Calculated properties

ωB97M-V/SMD//B3LYP-D4 with no outer waters gives the aqueous conversion of [Zr(C6H12NO3)(OH)(H2O)] (distorted octahedral, singlet, ligand bound by 3 alcohol O and 1 amine N) to [Zr(C6H12NO3)(OH)] (trigonal bipyramidal, singlet, ligand bound by 3 alcohol O and 1 amine N) (balanced by liquid water; ligand, in any protonation state: triethanolamine) (remark: not checked against measurements) a standard free energy change ΔG° at 25 °C of -3.7 kJ/mol.
harmonic transition-state theory on rev-vdW-DF2 gives CH$_{3}$CH(CH$_{2}$)CH$_{3}$ ligand loss, Al(CH$_{3}$CH(CH$_{2}$)CH$_{3}$)2(C5H5)(ads) → Al(CH$_{3}$CH(CH$_{2}$)CH$_{3}$)(C5H5)(ads) + CH$_{3}$CH(CH$_{2}$)CH$_{3}$(ads), on the Al-terminated NiAl(100) surface (remark: this method missed its lab check on barriers) a common logarithm of the reaction probability per molecule striking the surface from the gas at 300 °C of 0.0.
HSE gives $\mathrm{Si_{Zr}}$ in monoclinic ZrO$_{2}$ (neutral, Si relaxed off the site) an interatomic distance between Si and the 4th nearest of the oxygen atoms neighboring it or its starting position of 1.71 Å, a Si–O stretching force constant for the 4th nearest O among the neighbors of Si and of its initial site of 12.0 eV/Å², an interatomic distance between Si and the 5th nearest of the oxygen atoms neighboring it or its starting position of 2.79 Å, a Si–O stretching force constant for the 5th nearest O among the neighbors of Si and of its initial site of -2.5 eV/Å², an interatomic distance between Si and the 6th nearest of the oxygen atoms neighboring it or its starting position of 2.89 Å and a Si–O stretching force constant for the 6th nearest O among the neighbors of Si and of its initial site of -2.3 eV/Å².
RPBE on r²SCAN geometries predicts that vacancy-assisted Co migration in cubic HfC (Fm$\bar{3}$m, No. 225) (on Hf's site, paired with a vacancy of Hf, rich limits set by the pure elements or spontaneous vacancies, ignoring other compounds) (remark: the same calculation in r2SCAN missed its lab check; a lower path may be missing; diffusion in real samples may be far faster) has an activation energy for diffusion including vacancy formation in the hafnium-rich limit of 9.63 eV and an activation energy for diffusion including vacancy formation in the carbon-rich limit of 8.51 eV.
HSE06 ΔSCF on r²SCAN+rVV10 geometries predicts that an S atom (in a molecule with no bond to the surface; bonded to 3 O and C; accepting an H bond from O) of intact adsorbed MeSO3H on OH- and H-passivated Si(100)-2×1 (one of each per dimer, OH lining one side of the row and H the other) (coverage 0.85 per nm²) (remark: its lab check passed, but had no case like this; the surface is metastable, as it has a lower form; at best metastable, as a reacted form is lower) has a S 2p3/2 BE (vs. E$_{vac}$ of the adsorbate-free surface, one-point calibration to experiment) of 173.77 eV.
LAK on r²SCAN geometries gives the F-43m CdTe host with arsenic incorporated at 6.25% of the tellurium lattice positions (9.0×10²⁰ cm⁻³) (periodic array of neutral dopants, at the undoped r2SCAN+rVV10 lattice, no spin-orbit coupling) (remark: not checked against measurements) a computed undoped host band gap of 1.411 eV.
B3LYP-D4/C-PCM gives the second intermediate in the aqueous cleavage of the B-O bond of B(OH)2-OSi(OH)3 (a cluster model of borosilicate glass) by HF (6 further explicit waters, etchant at 1 mol/L, associative path; at this point: adduct) a B–O(leaving group) distance of 1.594 Å, a B–F bond distance (new bond) of 1.419 Å and an angle between the newly formed bond and the leaving-group bond of 103 °.
r²SCAN ΔSCF on r²SCAN+rVV10 geometries gives a Mg atom (in C5H5Mg; bonded to 5 C, and to Si of the surface) of the adsorbed product of the step Si-H* + MgCp2 → Si-Mg(C5H5)* + CpH on Si$_{0.5}$Ge$_{0.5}$(100)-(2×1):H with one H per dimer atom (coverage 0.82 per nm²) (remark: not checked against measurements; one random arrangement of the alloy; the product may have lower forms) a Mg 2p3/2 core-level shift vs. Mg bonded to 10 C in gas-phase magnesocene of -1.37 eV, an initial-state part of the Mg 2p3/2 shift (relative to Mg bonded to 10 C in gaseous MgCp2) of 0.65 eV and a final-state (screening) part of the Mg 2p3/2 shift (relative to Mg bonded to 10 C in gaseous MgCp2) of -2.02 eV.